Simulation summary

At the r2SCAN level, a (110) slab of RbMnO₂ (#2) shows a surface energy γ of 0.40 J/m2.
According to r2SCAN, a (111̄) slab of ordered AgBTe₀.₅S₁.₅ (#5) has a surface energy γ of 0.21 J/m2.
According to r2SCAN, a (010) slab of PrAgZn (#44) has a surface energy γ of 1.05 J/m2.
According to r2SCAN, a (102) slab of TbAu₂Si₂ (#139) has a surface energy γ of 1.04 J/m2.
According to PBEsol, a (112̄2) slab of Y₁₀In₃Bi₃ (#189) has a surface energy γ of 1.10 J/m2.
According to r2SCAN, the (010) surface of Pr2TiO5 (Pnma) has a surface energy γ of 0.98 J/m2.
At the r2SCAN level, a (0001) slab of Mg₂ScSbO₆ (#146) (remark: may be polar) shows a surface energy γ of 1.64 J/m2.
At the r2SCAN level, a (110) slab of NaSr₄B₃N₆ (#229) (remark: may be polar) shows a surface energy γ of 1.33 J/m2.
According to r2SCAN, a (100) slab of HgSiN₂ (#33) has a surface energy γ of 1.29 J/m2.
According to r2SCAN, a (103) slab of ScTi₉N₉ (#2) has a surface energy γ of 1.55 J/m2.
According to r2SCAN, a (201) slab of Nb₄NiGe (#124) (spin-restricted) has a surface energy γ of 2.50 J/m2.
At the r2SCAN level, a (310) slab of FeCo₄Al (#12) shows a surface energy γ of 2.32 J/m2.
According to r2SCAN, a (0001) slab of GdY₂Ni₉ (#166) has a surface energy γ of 1.66 J/m2.
According to r2SCAN, a (021) slab of Sc₄GaO (#63) has a surface energy γ of 1.25 J/m2.
At the r2SCAN+rVV10 level, a (001) slab of Hg(CN)₂ (#122) shows a surface energy γ of 0.18 J/m2.
At the r2SCAN level, a (001) slab of stannite-type CuZn₂InSe₄ shows a surface energy γ of 0.55 J/m2.